Computed values

Task: estimate the r²SCAN + Landauer transport result for Cl on Ti sites of the (113) twin boundary in the C54 polymorph of TiSi₂ (1.4 solute atoms per nm², with a the shortest axis and c the longest) (remark: this method missed its lab check on pure metals' clean boundaries; may not be converged).
Answer: solute contribution to the specific grain boundary resistance 0.57 fΩ m², Sharvin-corrected specific resistance 2.24 fΩ m², mean electron reflectivity 57.4 % and areal Landauer conductance 0.2562 ×10¹⁵ S/m²

Q: What does RPBE on r²SCAN geometries give for substitutional S on the W site at the maximum of the generalized stacking fault energy (GSFE) curve for 1/2[11̄1] slip on the (110) plane in tungsten in Im3̄m, No. 229 (remark: not checked against measurements; a lower structure may be missing)?
A: The segregation energy at the site closest to the fault plane (negative = bound) is -1.136 eV.

Q: What does ωB97X-D3(BJ) give for the transition state of the gas-phase ligand exchange Co(CH2CHCH2)(CO)3 + SiH2Cl2 → CoCl(CO)3 + SiH2ClCH2CHCH2 (singlet path)?
A: The modulus of the imaginary frequency ω‡ is 129 cm^-1 and the Hirshfeld partial charge summed over the first reactant's atoms is 0.46 e.

Q: What does PBE0-D3(BJ)//ωB97X-D3(BJ) give for the gas-phase dissociation NbEtCl4 → NbCl4 + C2H5 (remark: not checked against measurements)?
A: The ΔE_diss(0 K) is 1.50 eV.

Task: estimate the DFT-HSE06 result for a nearest-neighbor S_Si–Oᵢ pair in silicon (charge +1, spin 1/2, about C1 symmetry, nucleus: O with 2 Si at 1.60 to 1.64 Å, part of the defect, 3.88 Å from the atom with the most spin).
Answer: ¹⁷O A-tensor eigenvalue of smallest magnitude -0.06 MHz, ¹⁷O principal hyperfine coupling constant (middle by magnitude) 0.11 MHz, largest-magnitude principal value of the ¹⁷O hyperfine tensor -1.42 MHz and core-polarization contribution to the ¹⁷O isotropic hyperfine coupling constant 0.31 MHz

Q: What does harmonic transition-state theory on optB88-vdW//rev-vdW-DF2 give for the surface reaction NO(ads) → N(ads) + O(ads) on Ir(211) (remark: the same calculation in rev-vdW-DF2 missed its lab check on barriers; a much lower path may exist; no saddle was found on the path)?
A: The log10 k_fwd (s⁻¹) at 200 °C is 0.6, the log10 k_fwd (s⁻¹) at 300 °C is 2.7, the log10 k_fwd (s⁻¹) at 400 °C is 4.1 and the log10 of the site-normalized backward rate constant in s⁻¹ at unit coverages, 300 °C is -8.5.

Task: estimate the DFT-r2SCAN result for a substitutional fluorine impurity (F_O) in amorphous InGaZnO₄ (at an O site originally bonded to Ga at 1.82 Å, Zn at 2.01 Å, In at 2.11 Å, Fermi level at the conduction band minimum, against ½F2 and ½O2) (remark: a learned potential made the glass; not checked against measurements; one site in one model; the ion has left its site, so it's more like an interstitial near a neutral vacancy).
Answer: energy required to form the defect in charge state -1 0.27 eV

Task: estimate the r²SCAN on r²SCAN+rVV10 geometries result for a surface Si atom (bonded to 3 Co and 3 Si, and to Ta of the adsorbate; level with the adsorbate-free surface's top heavy atom) beside intact adsorbed TaCl5 on clean Si-Co-Si trilayer-terminated CoSi₂(111) (coverage 0.91 per nm²) (remark: at best metastable, as a reacted form is lower).
Answer: net Bader charge of the silicon atom in the ground state 0.53 e and atoms-in-molecules (AIM) charge on Si with the core vacancy present and its charge counted -0.37 e

Task: estimate the r²SCAN+rVV10 result for one Ir atom on free-standing pristine monolayer 1H-MoTe2 (where it lands) (remark: this method missed its lab check).
Answer: vertical distance from the sheet midplane 2.79 Å

Task: estimate the CCSD(T)//PBE0-D3(BJ) result for the gas-phase reaction SiMe3(NHiPr) → SiMe3(NH2) + propene (remark: not checked against measurements).
Answer: enthalpy of activation at 298 K (one step) 288.8 kJ mol⁻¹

Task: estimate the B2GP-PLYP-D3(BJ)//ωB97X-D3(BJ) result for the gas-phase dissociative ionization e⁻ + BCl(NMe3) → B(NMe3) + Cl⁺ + 2 e⁻ (remark: not checked against measurements).
Answer: 0 K thermochemical threshold energy 17.67 eV

Q: What does r²SCAN+rVV10 give for the reaction MoO2(acac)2 → MoO(acac)2* + O* (MoO2(acac)2 = bis(acetylacetonato)dioxomolybdenum) on Mo(110) (clean surface) (1.54 nm² cell) (remark: an unconfirmed saddle; other bonds change too)?
A: The Bader atomic charge of the O atom taking part in the reaction, at the transition state is -1.12 e.

Task: estimate the r²SCAN+rVV10 result for Ge(OMe)4 adsorbed on bare Cu(111) (coverage 1.14 per nm², reacted: split into GeC3H9O3 (on Cu) and CH3O (on Cu), 1 Ge-O bond opened) (remark: this method missed its lab check; other products may be lower).
Answer: reactive adsorption energy relative to the gas-phase molecule (negative = exothermic) -2.02 eV

Q: What does DFT-PBEsol give for wurtzite AlN doped with 41.7% Sc on the cation sites ((0001) film at -2% biaxial strain, one quasi-random Al28Sc20N48 cell, single domain) (remark: not checked against measurements)?
A: The d33,f (clamped film, out-of-plane) is 10.81 pm/V.

Task: estimate the DFT-HSE06 result for the N dopant at the O site of amorphous Ga-Zn-O with cation ratio Ga:Zn = 1:5 (at an O site originally bonded to Ga at 1.80 Å, Zn at 1.89 Å, Zn at 1.98 Å) (remark: a learned potential made the glass; not checked against measurements, and a related check on crystals missed; one site in one model).
Answer: reaction energy E_r for occupying the vacant O site from ½N₂ (charge state going from 0 to -1, electron chemical potential at the CBM, negative if downhill) 0.68 eV and reaction energy E_r for occupying the vacant O site from ½N₂ (charge state going from +2 to -1, electron chemical potential at the CBM, negative if downhill) -0.25 eV

Task: estimate the r²SCAN on HSE06 geometries result for a nearest-neighbor Vac_C–Hᵢ pair in cubic diamond (carbon) (charge 0, spin 3/2, about C3v symmetry) (remark: such values missed their lab check; a state with opposed spins is lower; not HSE06's ground state; not corrected for spin contamination).
Answer: ZFS parameter D (spin-spin only) 1974 MHz and unsigned ZFS E value (electron spin dipolar term only) 0.00 MHz

Q: What does rev-vdW-DF2//r²SCAN+rVV10 give for the etch step (*Si)2SiF2 + HF(g) → (*Si)SiF3 + *SiH (HF breaking the Si-Si back bond; once the site has reacted with 1 F2) on (100) surface of Si₀.₅Ge₀.₅ in the 2×1 reconstruction with one F at each end of every dimer (at the Si that starts bonded to F at 1.59, F at 1.59, Si at 2.33 and Si at 2.34 Å, whose 2.34 Å bond breaks, 1.22 nm² cell) (remark: not checked against measurements; one random arrangement of the alloy)?
A: The pre-reaction adsorption energy (negative = favorable) is -0.45 eV and the ΔE_rxn from isolated reactants to product is -1.10 eV.

Q: What does ωB97X-D3(BJ) give for gaseous Ir(Me-amd)(C2H4)⁻ (doublet, anion of: (N,N'-dimethylacetamidinato)(ethylene)iridium)?
A: The zero-point vibrational energy is 4.969 eV.

Task: estimate the r²SCAN on HSE06 geometries result for a nearest-neighbor N_O–N_O pair in baddeleyite-type hafnium oxide (charge +1, spin 1/2, on the O site with 3 Hf at a mean 2.08 Å and the O site with 3 Hf at a mean 2.08 Å, about C1 symmetry, nucleus: Hf with 5 O at 2.09 to 2.17 Å and 2 N at 2.10 to 2.19 Å, 2.1 Å from the atom with the most spin).
Answer: local spin population from Voronoi analysis -0.001 electrons

Q: What does rev-vdW-DF2 give for RhH* → Rh* + H* on Rh(111)?
A: The TS Rh···H distance (bond cleavage) is 2.30 Å, the abs(ν_imag) at the TS, rigid slab is 295 cm^-1, the q_ads(TS), net Bader charge is -0.07 e and the change in forward activation energy on including zero-point energy is -0.04 eV.

Q: What does DFT-r2SCAN give for an In atom (bonded to 6 O; 3.52 Å from the defect) at interstitial H (charge +1; as a hydroxyl; nearest metals In at 2.4 Å, Zn at 2.5 Å, In at 2.6 Å, Zn at 2.9 Å and In at 3.2 Å) in amorphous In-Zn oxide (In:Zn = 5:1) (remark: such values missed their lab check, which had only other elements; a learned potential made the glass)?
A: The ¹¹⁵In C_Q is 263 MHz and the quadrupolar asymmetry parameter η_Q is 0.22.

Q: What does r²SCAN on HSE06 geometries give for Y on Si's site in 4H-SiC in P63mc (4H polytype, charge 0, spin 1/2, on the quasi-cubic site of Si, about Cs symmetry, nucleus: Si with 4 C at 1.86 to 1.91 Å, 1.88 Å from the atom with the most spin, mean of 3 alike) (remark: the isotropic part lacks core polarization)?
A: The isotropic hyperfine constant a(²⁹Si) is 22.5 MHz and the A_dip(²⁹Si) (A∥ = A_iso + 2A_dip) is 0.61 MHz.

Q: What does HSE06 on r²SCAN+rVV10 geometries give for polar orthorhombic (Pca21) ZrO2 with Al on 6.25% of the cation sites, compensating vacancies on 1.56% of the O sites and uncompensated vacancies on 3.12% of the O sites (stress-free, one quasi-random Zr30Al2O61 cell, lowest unconstrained path found for polarization reversal in 32 formula units) (remark: the saddle is unconfirmed)?
A: The calculated E_g (at the transition state) is 2.3 eV.

Task: estimate the ωB97M-V//r²SCAN+rVV10 result for SbCl₃ adsorbed on α-cristobalite SiO₂(101) with 4.9 × 10¹⁴ single silanols per cm² (coverage 0.61 per nm², intact) (remark: the same calculation in r2SCAN+rVV10 missed its lab check).
Answer: E_ad (negative values indicate attraction to the surface) -0.69 eV

Task: estimate the r²SCAN-D4//PBE0-D3(BJ) result for the gas-phase reaction Rh(iPr-amd)(cod) + NH3 → Rh(NH2)(cod) + HiPr-amd (cod: 1,5-cyclooctadiene, iPr-amd: N,N'-diisopropylacetamidinato) (remark: not checked against measurements).
Answer: reaction enthalpy change, ΔH_rxn (298 K) 131.9 kJ mol⁻¹

Task: estimate the DFT-r2SCAN result for Ag_Mo in dimolybdenum nitride in I4₁/amd, No. 141.
Answer: Bader charge on Ag 0.01 e, μ(Ag) 0.0 Bohr magnetons, relaxation volume 5.0 Å3, shortest silver-nitrogen distance 2.30 Å and shortest silver-molybdenum distance 2.74 Å

Task: estimate the ωB97M-V//ωB97X-D3(BJ) result for the gas-phase dissociative electron attachment e⁻ + HCOF → CHF + O⁻ (remark: not checked against measurements).
Answer: 0 K thermochemical threshold energy 6.50 eV

Task: estimate the r²SCAN+rVV10 result for a perovskite (SrTiO₃)_8 cell with 1 O missing and Sc occupying 2 of the Ti positions (lowest arrangement found, stress-free, space group P1) (remark: not checked against measurements).
Answer: CN_eff(Sc) 5.9, largest deviation of Sc from its ideal lattice site 0.09 Å, mean bond distance around Ti 1.927 Å, shortest nearest-neighbour bond length at Ti sites 1.839 Å, CN_eff(Ti) 5.5 and largest deviation of Ti from its ideal lattice site 0.18 Å

Q: What does scalar-relativistic r²SCAN give for the Be + Ga system (two neutral atoms in free space) (lowest electronic state found, spin-unrestricted)?
A: The mean-square total spin ⟨S²⟩ at a distance of 0.35 Å is 0.76, the mean-square total spin ⟨S²⟩ at a distance of 0.4 Å is 0.76, the mean-square total spin ⟨S²⟩ at a distance of 0.45 Å is 0.76, the mean-square total spin ⟨S²⟩ at a distance of 0.5 Å is 0.76, the mean-square total spin ⟨S²⟩ at a distance of 0.6 Å is 0.76 and the mean-square total spin ⟨S²⟩ at a distance of 0.7 Å is 3.75.

Task: estimate the RPBE on rescaled r²SCAN geometries result for the Ti-F complex (substitutional Ti and off-center substitutional F on two Al sites) in aluminum in Fm3̄m, No. 225 (108-site supercell, 2.12 Å apart, on lattice sites 2.82 Å apart, sharing 2 host neighbours, F beside 2 Al) (remark: the same calculation in r2SCAN missed its lab check on indium's pairs in Cu and Ag; takes r2SCAN's k-mesh correction, which is too large for this functional; may include binding to the vacancy beside F; the interaction reaches far, so further shells and periodic images may matter).
Answer: E_b (positive if bound) -0.120 eV

Task: estimate the RPBE-D3(0) on r²SCAN+rVV10 geometries result for one selenium atom on suspended monolayer 1H-WS₂ with a single top-side sulfur vacancy (remark: r2SCAN+rVV10 missed the one such barrier measured; bonds of the sheet break open; the guest pulls one of the sheet's atoms from its place; the atom probably desorbs more easily than it passes; partly strain, at r2SCAN+rVV10's lattice constant).
Answer: barrier to pass through the sheet from where it lands (from above) 8.08 eV and barrier to pass through the sheet from where it lands (from below) 4.59 eV

Task: estimate the B3LYP-D4/C-PCM result for the intermediate in the aqueous cleavage of the B-O bond of B(OH)2-OSi(OH)3 (a cluster model of borosilicate glass) by NH2O⁻ (3 further explicit waters, etchant at 1 mol/L, associative path; at this point: adduct).
Answer: r(B–O_leaving) 1.476 Å